Crystal & Symmetry & Case & Functional & Electron band mass [m_0] \\
\hline
CuAlF4 & P-43m & at 2 GPa & DFT (LDA) & 0.51 \\
MgNa2SnSe4 & I-4 & - & DFT-HSE06 & 0.29 \\
Ba₂HFBr₂ & P4̄m2, No. 115 & - & DFT-HSE06 & 0.52 \\
2H-copper aluminum oxide & - & uniaxial strain ε = +2.4% along [11$\bar{2}$0] & vdW-DF-C09 & 0.65 \\